Simulation summary

| Crystal | Space group | System | Theory | Remark | Result |
|---|---|---|---|---|---|
| BPS4 | I222 | B-site vacancy | r²SCAN+rVV10 with HSE06 band edges | - | transition level ε(+/0) measured from the VBM 0.66 eV; transition level ε(+/0) measured down from the CBM 2.43 eV; transition level ε(0/−) measured from the VBM 0.74 eV; transition level ε(0/−) measured down from the CBM 2.35 eV |
| BaSrSn2Se4 | P2/m | Sn-site vacancy, Wyckoff position 1f (0, 0.5, 0.5) | r²SCAN+rVV10 with HSE06 band edges | further charges may be stable; By its imaginary polar vibration the perfect crystal would distort at 0 K, and these numbers are for the undistorted form | transition level ε(−/2−) measured from the VBM 0.12 eV; transition level ε(−/2−) measured down from the CBM 1.43 eV |